- Ge(110) with a monolayer of F (one on each outermost Ge atom), etch step (*Ge)(*GeF)GeF2 + H2O(g) → (*Ge)GeF2(OH) + *GeHF (H2O breaking the Ge-Ge chain bond; once the site has reacted with 1 F2), periodic slab with a lateral area of 1.36 nm²: r2SCAN+rVV10 change in outward dipole moment per cell from the initial surface to the transition state 0.29 e Å, transition-state Hirshfeld charge of the reacting oxygen atom -0.18 e, transition-state Hirshfeld charge of the reacting hydrogen atom 0.04 e, change Δp in the outward component of the cell's electric dipole moment from the starting surface to the final state with products adsorbed 0.22 e Å